First-principles data

compound & space group & system & functional & remark & result & experiment \\
\hline
Ga$_{2}$Al$_{3}$P$_{4}$Sb & Cm & - & DFT-PBE & - & average volume per atom 22.5 Å3/atom & - \\
BaSi$_{2}$ & P6/mmm & (11$\bar{2}$0) slab, 10.3 Å thick film & DFT-PBEsol & - & vacuum work function 3.12 eV & - \\
FeB-type TiSi & Pnma & niobium dopant on a titanium site, 25% Nb-doped & DFT-PBE & doubtful: the average over energy may be far from the value at the Fermi level itself, and can even change the other way & N(E) within ~0.4 eV of E$_{F}$ 0.468 states/eV per atom & - \\
Au & Fm-3m & (311) surface, 8.6 Å film & DFT-PBEsol & - & N(E) within ~0.2 eV of E$_{F}$ 0.322 states/eV per atom & - \\
m-NbLaO$_{4}$ & - & (010) slab, 5.7 Å thick film & DFT-PBE & - & ionization potential 6.59 eV & - \\
InCa$_{2}$N & Cmcm & (001) slab, 12.5 Å thick film & vdW-DF-cx & doubtful & density of states at the Fermi level 0.390 states/eV per atom & - \\
AgLi$_{2}$Cl$_{3}$ & Immm & (010) slab, 5.2 Å thick film & DFT-PBE & - & computed E$_{g}$ 3.14 eV & - \\
Sn$_{2}$MgCdO$_{6}$ & R3 & - & MACE-MPA-0 (machine-learned potential) & - & average volume per atom 12.5 Å3/atom & - \\
ordered Mg$_{0.5}$Zn$_{0.5}$I$_{2}$ & P2/m & two-dimensional crystal, thickness of 2 layers & r²SCAN+rVV10 & - & harmonic mean of the directional hole effective masses 0.520 m0 & - \\
MoSnS$_{4}$ & P$\bar{6}$m2 & indium dopant on a tin site, 25% In-doped & PBE0 & - & computed largest E$_{g}$ near the Fermi energy 0.824 eV; computed electronic gap between occupied and empty levels 0.000 eV & - \\
InAlAsP & P3m1 & (11-20) surface, 4.1 Å film & DFT-PBE & - & surface formation energy 0.48 J/m^2 & - \\
InAl2As3 & P3m1 & (11-20) surface, 4.2 Å film & HSE06@PBE & - & computed min. direct gap 2.583 eV & - \\
ordered Ga$_{0.2}$Al$_{0.8}$As & R3m & - & DFT (LDA) & doubtful: it includes the strain energy of another functional's geometry & ΔE$_{f}$ -0.45 eV per atom & - \\
ordered Al$_{0.25}$Ga$_{0.75}$As & Cm & - & DFT (LDA) & - & minimum interatomic distance 2.431 Å & - \\
SiO$_{2}$ & Cc & (010) slab, 8.8 Å thick film & DFT-PBE & - & average nearest-neighbor distance 1.579 Å; geometric slab thickness excluding atomic radii 7.619 Å; minimum interatomic distance 1.536 Å & - \\
Cu$_{2}$O & Pn$\bar{3}$m & - & DFT-r2SCAN & - & lattice parameter a 4.258 Å & a = 4.27 Å (cubic, 300 K) \\